HS–Si–O–Si(O)–NH2 surface dimer under +0.5% strain; GGA-PBE; combined strain and steric hindrance energy: 0.45 eV per dimer
Lu2MgNiCd in Cmcm; r²SCAN (remark: the magnetic order is undecided); largest local moment: 0.27 Bohr magnetons; magnetic polarization J: 0.00 T; magnitude of the spin polarization at the Fermi level: 0.0 %; energy change from FM to the most stable non-FM ordering: -1 meV per magnetic atom
orthorhombic LiBr·H2O in Cmcm; r²SCAN; ε_STH − ε_VBM: 2.64 eV; stabilisation energy of the self-trapped hole relative to the delocalised hole: 0.95 eV
Au2ScGaO4 in P2/m; HSE; theoretical minimum direct band gap: 2.05 eV
PbB2TeO6 in R-3; r2SCAN+rVV10, averaged at 300 K; average hole effective mass: 0.85 mₑ
monoclinic Br1 La1 S1 in P21/c, (111) facet; r2SCAN+D4; γ_surf: 0.5 J/m²
GeNbS in P4/nmm, (101) surface; r2SCAN+rVV10; γ_surf: 0.8 J/m²
Ru: the Ru(0001) surface with 1 Cl, 1 O and 2 H added, structure ebb8b1; r²SCAN; ΔE vs. initial structure: -0.22 eV